gaseous NbI2⁺ (triplet, cation of: niobium diiodide) was studied in ωB97M-V//ωB97X-D3(BJ) (remark: the singlet is spin-contaminated, so the true gap is probably about twice this), where its singlet–triplet electronic energy gap (E_S − E_T) equals 0.33 eV. Within ωB97M-V//ωB97X-D3(BJ), gaseous Cu(OH)(dmap)⁺ (triplet, cation of: (1-dimethylamino-2-propoxo)(hydroxo)copper) (remark: the singlet is spin-contaminated, so the true gap is probably about twice this; a ground state's spin is unsure; the ion is at best metastable) is found to have a singlet–triplet electronic energy gap (E_S − E_T) of 0.05 eV. gaseous MoCl2Br2 (name: dibromodichloromolybdenum) was studied in B2GP-PLYP-D3(BJ)//ωB97X-D3(BJ) (remark: the singlet is spin-contaminated, so the true gap is probably about twice this), where its singlet–triplet electronic energy gap (E_S − E_T) equals 0.35 eV. Within PBE0-D3(BJ)//ωB97X-D3(BJ), gaseous ZrCl2I⁻ (triplet, anion of: dichloroiodozirconium) (remark: the singlet is spin-contaminated, so the true gap may differ much; a ground state's spin is unsure) is found to have a singlet–triplet electronic energy gap (E_S − E_T) of 0.14 eV. Within PBE0-D3(BJ)//ωB97X-D3(BJ), gaseous WO(NH2)⁻ (triplet, anion of: amidooxotungsten) (remark: the singlet is spin-contaminated, so the true gap is probably about twice this; a ground state's spin is unsure) is found to have a singlet–triplet electronic energy gap (E_S − E_T) of 0.26 eV. gaseous Si(OtBu)⁻ (triplet, anion of: (tert-butoxo)silicon) was studied in B2GP-PLYP-D3(BJ)//ωB97X-D3(BJ) (remark: the singlet is spin-contaminated, so the true gap is probably about twice this), where its singlet–triplet electronic energy gap (E_S − E_T) equals 0.19 eV. Within r2SCAN-D4//ωB97X-D3(BJ), gaseous TaI2⁻ (triplet, anion of: tantalum diiodide) (remark: the singlet is spin-contaminated, so the true gap is probably about twice this; a ground state's spin is unsure) is found to have a singlet–triplet electronic energy gap (E_S − E_T) of -0.01 eV. Within PBE0-D3(BJ)//ωB97X-D3(BJ), gaseous RuCl2(NH2)⁻ (triplet, anion of: amidodichlororuthenium) (remark: the singlet is spin-contaminated, so the true gap is probably about twice this) is found to have a singlet–triplet electronic energy gap (E_S − E_T) of 0.34 eV. Within r2SCAN-D4//ωB97X-D3(BJ), gaseous Si(NH2)⁻ (triplet, anion of: amidosilicon) (remark: the singlet is spin-contaminated, so the true gap may differ much; a ground state's spin is unsure; the ion is at best metastable) is found to have a singlet–triplet electronic energy gap (E_S − E_T) of 0.10 eV. Within B2GP-PLYP-D3(BJ)//ωB97X-D3(BJ), gaseous In(AsH3)⁻ (triplet, anion of: (arsine)indium) (remark: the singlet is spin-contaminated, so the true gap is probably about twice this) is found to have a singlet–triplet electronic energy gap (E_S − E_T) of 0.13 eV. gaseous RhHCl⁻ (triplet, anion of: chlorohydridorhodium) was studied in PBE0-D3(BJ)//ωB97X-D3(BJ) (remark: the singlet is spin-contaminated, so the true gap is probably about twice this), where its singlet–triplet electronic energy gap (E_S − E_T) equals 0.31 eV. gaseous IrBr4⁻ (triplet, anion of: iridium tetrabromide) was studied in B2GP-PLYP-D3(BJ)//ωB97X-D3(BJ) (remark: the singlet is spin-contaminated, so the true gap is probably about twice this), where its singlet–triplet electronic energy gap (E_S − E_T) equals 0.25 eV. gaseous Co(NH2)(chd) (name: amido(1,3-cyclohexadiene)cobalt) was studied in PBE0-D3(BJ)//ωB97X-D3(BJ) (remark: a ground state's spin is unsure), where its singlet–triplet electronic energy gap (E_S − E_T) equals 0.41 eV. Within ωB97M-V//ωB97X-D3(BJ), gaseous PdCl⁺ (triplet, cation of: palladium monochloride) (remark: the singlet is spin-contaminated, so the true gap is probably about twice this) is found to have a singlet–triplet electronic energy gap (E_S − E_T) of 0.17 eV. gaseous RhS⁻ (triplet, anion of: rhodium monosulfide) was studied in r2SCAN-D4//ωB97X-D3(BJ) (remark: the singlet is spin-contaminated, so the true gap is probably about twice this), where its singlet–triplet electronic energy gap (E_S − E_T) equals 0.25 eV. gaseous WSCl2 (name: dichlorosulfidotungsten) was studied in ωB97M-V//ωB97X-D3(BJ) (remark: the singlet is spin-contaminated, so the true gap may differ much; a ground state's spin is unsure), where its singlet–triplet electronic energy gap (E_S − E_T) equals 0.04 eV. gaseous Co(C2H4)2⁻ (triplet, anion of: bis(ethylene)cobalt) was studied in PBE0-D3(BJ)//ωB97X-D3(BJ) (remark: the singlet is spin-contaminated, so the true gap is probably about twice this), where its singlet–triplet electronic energy gap (E_S − E_T) equals 0.32 eV. gaseous GeI⁻ (triplet, anion of: iodogermylidyne radical) was studied in PBE0-D3(BJ)//ωB97X-D3(BJ) (remark: the singlet is spin-contaminated, so the true gap is probably about twice this), where its singlet–triplet electronic energy gap (E_S − E_T) equals 0.25 eV. Within r2SCAN-D4//ωB97X-D3(BJ), gaseous Sn(SH)⁻ (triplet, anion of: (sulfanyl)tin) (remark: the singlet is spin-contaminated, so the true gap is probably about twice this) is found to have a singlet–triplet electronic energy gap (E_S − E_T) of 0.18 eV. Within r2SCAN-D4//ωB97X-D3(BJ), gaseous ZrCl2 (name: zirconium dichloride) (remark: the singlet is spin-contaminated, so the true gap is probably about twice this) is found to have a singlet–triplet electronic energy gap (E_S − E_T) of 0.17 eV. Within PBE0-D3(BJ)//ωB97X-D3(BJ), gaseous IrFCl⁻ (triplet, anion of: chlorofluoroiridium) (remark: the singlet is spin-contaminated, so the true gap is probably about twice this) is found to have a singlet–triplet electronic energy gap (E_S − E_T) of 0.39 eV. gaseous MoCpBr2⁺ (triplet, cation of: dibromo(cyclopentadienyl)molybdenum) was studied in B2GP-PLYP-D3(BJ)//ωB97X-D3(BJ) (remark: the singlet is spin-contaminated, so the true gap is probably about twice this), where its singlet–triplet electronic energy gap (E_S − E_T) equals 0.18 eV. Within B2GP-PLYP-D3(BJ)//ωB97X-D3(BJ), gaseous SiMe⁻ (triplet, anion of: methylsilicon) (remark: the singlet is spin-contaminated, so the true gap is probably about twice this) is found to have a singlet–triplet electronic energy gap (E_S − E_T) of 0.22 eV. gaseous Mo(PF3)2 (name: bis(trifluorophosphine)molybdenum) was studied in r2SCAN-D4//ωB97X-D3(BJ) (remark: a ground state's spin is unsure), where its singlet–triplet electronic energy gap (E_S − E_T) equals 0.05 eV. Within ωB97M-V//ωB97X-D3(BJ), gaseous TiH⁻ (triplet, anion of: titanium monohydride) (remark: the singlet is spin-contaminated, so the true gap is probably about twice this) is found to have a singlet–triplet electronic energy gap (E_S − E_T) of 0.43 eV. Within PBE0-D3(BJ)//ωB97X-D3(BJ), gaseous ReS2⁺ (triplet, cation of: rhenium disulfide) (remark: the singlet is spin-contaminated, so the true gap may differ much; a ground state's spin is unsure) is found to have a singlet–triplet electronic energy gap (E_S − E_T) of 0.18 eV. gaseous TiI3⁻ (triplet, anion of: titanium triiodide) was studied in r2SCAN-D4//ωB97X-D3(BJ) (remark: the singlet is spin-contaminated, so the true gap is probably about twice this), where its singlet–triplet electronic energy gap (E_S − E_T) equals 0.36 eV. Within B2GP-PLYP-D3(BJ)//ωB97X-D3(BJ), gaseous MoCp⁺ (triplet, cation of: (cyclopentadienyl)molybdenum) (remark: the singlet is spin-contaminated, so the true gap is probably about twice this) is found to have a singlet–triplet electronic energy gap (E_S − E_T) of 0.32 eV. gaseous PtO3 (name: platinum trioxide) was studied in PBE0-D3(BJ)//ωB97X-D3(BJ) (remark: the singlet is spin-contaminated, so the true gap is probably about twice this), where its singlet–triplet electronic energy gap (E_S − E_T) equals 0.38 eV. gaseous WF(NH2) (name: amidofluorotungsten) was studied in ωB97M-V//ωB97X-D3(BJ) (remark: the singlet is spin-contaminated, so the true gap is probably about twice this; a ground state's spin is unsure), where its singlet–triplet electronic energy gap (E_S − E_T) equals 0.35 eV. gaseous Nb(NtBu)Br2⁻ (triplet, anion of: dibromo(tert-butylimido)niobium) was studied in B2GP-PLYP-D3(BJ)//ωB97X-D3(BJ) (remark: the singlet is spin-contaminated, so the true gap may differ much), where its singlet–triplet electronic energy gap (E_S − E_T) equals 0.14 eV. Within r2SCAN-D4//ωB97X-D3(BJ), gaseous As(NH2) (name: amidoarsenic) (remark: the singlet is spin-contaminated, so the true gap may differ much; a ground state's spin is unsure) is found to have a singlet–triplet electronic energy gap (E_S − E_T) of 0.13 eV.